At the r2SCAN+rVV10 with dielectric-dependent hybrid r2SCAN band edges level, Si(110) on a CuCl(110) substrate (remark: this method missed its lab check) shows a valence band step from CuCl to Si of 1.26 eV and a conduction band step from CuCl to Si of -0.68 eV.

According to r2SCAN+rVV10, LaOF(100)/Nb(110) (remark: this method missed its lab check) has a bulk static dielectric constant of the film material along the film normal of 14.9 and a bulk high-frequency dielectric constant of the film material along the film normal of 3.55.

In experiments on Fe on ZrO2, the work of adhesion is 1.37 J/m² (liquid metal, in Ar + H2, sessile drop contact angle). At the r2SCAN+rVV10 level, Fe(110) on ZrO2(101) (tetragonal zirconia structure) (remark: this method failed a lab check: a work of adhesion's change between two substrates) shows an interfacial cleavage energy of 1.66 J/m^2, a work of adhesion (limited to the metal's work of cohesion) of 1.66 J/m^2 and a Young–Dupré contact angle of 115 degrees.

At the r2SCAN+rVV10 with HSE06 band edges level, Ta(110) deposited on Si3Ge(112) [diamond structure (110)] (remark: this method failed a lab check: a barrier's change between two metals on one substrate) shows an n-type SBH of 0.40 eV and a p-type SBH of 0.42 eV.

According to r2SCAN+rVV10, an Ag(111) coating on Al-ended 211 MAX-structured Nb2AlC(0001) has an interfacial cleavage energy of 2.60 J/m^2, a work of adhesion (limited to the metal's work of cohesion) of 2.48 J/m^2, a Young–Dupré contact angle of 0 degrees and a metal–substrate distance of 2.28 angstrom.

At the r2SCAN+rVV10 with HSE06 band edges level, LaRh(001) deposited on GdGaO3(001) (remark: this method failed a lab check: a barrier's change between two metals on one substrate; 4f levels left out) shows an n-type SBH of 2.18 eV and a p-type SBH of 3.64 eV.

According to r2SCAN+rVV10, Mg2Sn(111)/rhombohedral InSe(0001) has a work of separation (WoS) of 0.41 J/m^2, a shortest interfacial contact distance of 2.89 angstrom and an interfacial dipole energy of -1.11 eV.

At the DFT-r2SCAN level, Ca on amorphous HfSiO4 (remark: a learned potential made the glass) shows a Φ_m,vac (separated metal slab) of 2.742 eV.

At the DFT-r2SCAN level, amorphous B0.7Sr0.3O1.35 on 4H-SiC (remark: a learned potential made the glass) shows an insulator density of 2.665 g cm⁻³ and a relative permittivity of the insulating film at optical frequencies of 2.302.

According to r2SCAN+rVV10, YZn(110)/Y2Si2O7(110) has a shortest interfacial contact distance of 2.24 angstrom and an interfacial dipole energy of 1.13 eV.

At the r2SCAN+rVV10 level, I41/amd Mo2N(101) on P42/mnm IrO2(100) shows a work of separation (WoS) of 5.51 J/m^2, a shortest interfacial contact distance of 2.02 angstrom and a ΔΦ (Mo2N relative to IrO2) of -2.59 eV.

At the r2SCAN+rVV10 level, the TiS2/ML MoSSe (Se side down) contact shows an unrelaxed W_sep of 0.293 J/m^2, an interlayer spacing at the contact of 3.369 angstrom, a work function Φ of the contact of 5.948 eV and a VL shift on addition of the two-dimensional layer of 0.188 eV.